{"compound": "CrTiSbO6", "space_group": "P42nm", "method": "HSE06", "remark": "without scattering by spins", "lattice thermal conductivity along the a axis at 300 K from the Boltzmann transport equation with HSE06 [W/mK]": 19.64, "lattice thermal conductivity along the b axis at 300 K from the Boltzmann transport equation with HSE06 [W/mK]": 19.64, "lattice thermal conductivity along the c axis at 300 K (BTE, HSE06) [W/mK]": 21.86, "mean lattice contribution to the thermal conductivity at 300 K with all elements monoisotopic (Boltzmann equation, HSE06) [W/mK]": 20.59, "lattice thermal conductivity (LTC) along the highest-LTC direction, HSE06-BTE, 300 K [W/mK]": 21.86}